Computed values

[rev-vdW-DF2] Al(CH3)2Cl adsorbed on Al/Rh-terminated RhAl(110) precovered with 15.8 Rh per nm², 1.01 nm² cell (remark: an adsorbed state may be short-lived; it may split as it lands): minimum adsorbate–surface Al–Rh distance = 2.44 Å, minimum adsorbate–surface C–Rh distance = 2.12 Å, minimum adsorbate–surface Cl–Rh distance = 2.50 Å, maximum Al–C bond distance in the adsorbate = 2.42 Å, internal Al-Cl bond length of the adsorbate = 2.48 Å
[rev-vdW-DF2] AlH3(N(CH3)3) adsorbed on Rh(111) precovered with 2.5 Me-amd per nm², 1.57 nm² cell, Me-amd: N,N'-dimethylacetamidinate (remark: it may split as it lands): minimum adsorbate–surface Al–Rh distance = 2.39 Å, minimum adsorbate–surface H–Rh distance = 1.64 Å, internal Al-N bond length of the adsorbate = 2.04 Å, maximum C–N bond distance in the adsorbate = 1.49 Å, maximum Al–H bond distance in the adsorbate = 1.84 Å